{"formula": "Cs3AuSn4", "sg": "Pmmn", "case": "start: r²SCAN, carriers: electrons", "xc": "G0W0 from r2SCAN, with spin-orbit coupling where it matters, averaged at 300 K", "⟨me*⟩ (G₀W₀) [m₀]": 0.52}
{"formula": "Cd₂Ge₂As₃P", "sg": "C2", "case": "start: r²SCAN, carriers: electrons", "xc": "G0W0 from r2SCAN, with spin-orbit coupling where it matters, averaged at 300 K", "⟨me*⟩ (G₀W₀) [m₀]": 0.06}